| Formula | Space group | System | Method | Remark | Result |
|---|---|---|---|---|---|
| FeAlVO4 | Imma, #74 | - | r²SCAN+rVV10 | - | ΔEf -2.56 eV/atom |
| ReN | P-6m2 | - | r²SCAN | - | calculated VBM–CBM gap 0.00 eV |
| MgRe2N4 | Pbcn | elements: metals | r²SCAN | - | formation energy E_f of the most favorable swap defect between two different elements 7.71 eV |
| BiAlGeO6 | P312, #149 | - | r²SCAN+rVV10 | - | total magnetic moment per atom 0.00 Bohr magnetons per atom |
| La2CuInS5 | Cmc21, #36 | - | HSE | - | calculated minimum direct energy gap 1.08 eV; calculated electronic band gap Eg with SOC included 1.08 eV |
| CaBiZnO2(PO4) | Pnma, #62 | - | r²SCAN | - | calculated minimum direct energy gap 3.77 eV |
| InGaBi2 | I-42d, #122 | - | r²SCAN+rVV10 | - | incompressibility 41 GPa |
| BaAuSi(10-13) surface | P63/mmc, #194 | - | r²SCAN | - | work function 2.75 eV |
| InAl3O6(01-12) surface | R3, #146 | - | r²SCAN | - | surface formation energy 1.69 J/m² |
| K3Sc3Po2Se4 | C2/m, #12 | - | r²SCAN | - | calculated minimum direct energy gap 0.98 eV |
| indium(I) bromide(111) surface | Cmcm, #63 | - | r²SCAN+rVV10 | - | surface formation energy 0.21 J/m² |
| Sr9Pb3Ir8O36 | R3, #146 | - | r²SCAN | - | crystal density 7.78 g/cc; cohesive energy (E_coh) 4.91 eV/atom |
| Mo5TcGe6Si6 | P2/c, #13 | - | r²SCAN | - | ΔEf -0.27 eV/atom |
| Sc2ZrO4 | Cmcm, #63 | - | r²SCAN | - | crystal density 5.10 g/cc; ΔE vs. competing phases 184 meV per atom; cohesive energy (E_coh) 6.99 eV/atom; density of states at the Fermi level 0.32 per eV per atom |
| NpNi4As2 | P42/mnm, #136 | interstitial C atom | r²SCAN | - | E_bind (single C interstitial) -1.08 eV; volume occupied by a single inserted C atom 12.5 Å3; Δμ_tot of the cell upon incorporation of a single C atom 0.35 μB |
| SrSc2Hf2Sb2S | I4/mmm, #139 | - | r²SCAN | - | ΔEf -1.14 eV/atom |
| magnesium hexafluorostannate | R-3, #148 | - | r²SCAN | - | total magnetic moment per atom 0.00 Bohr magnetons per atom |
| pyrochlore lanthanum hafnate(110) surface | Fd-3m, #227 | - | r²SCAN | - | surface formation energy 1.42 J/m² |
| Ag2HgGeSe2S2 | P1, #1 | - | r²SCAN | - | crystal density 5.99 g/cc; ΔE vs. competing phases 6 meV per atom; cohesive energy (E_coh) 2.90 eV/atom |
| GdBi17Sb6TeSe35 | Pm, #6 | - | r²SCAN+rVV10 | the magnetic order is undecided | maximum on-site magnetic moment 6.99 μB; Js 0.05 T; lowest energy among non-FM spin configurations, referenced to FM 0.0 meV per magnetic atom |
| Bi2NiO4 | P4/ncc | - | the study of doping limits (r²SCAN, against HSE06's band edges) | - | VBM-referenced Fermi energy at the hole-doping limit -0.09 eV; n-type dopability limit below the conduction-band minimum (CBM) 0.40 eV |
| Y2Cu15 | R-3m | - | r²SCAN | - | volume 13.6 A^3/atom |
| Ba8Cd8O15(O2) | P1, #1 | nonmagnetic calculation | r²SCAN | - | ΔEf -1.98 eV/atom |
| TiZnAl5As7 | P1, #1 | - | r²SCAN+rVV10 | - | ΔEf -0.52 eV/atom |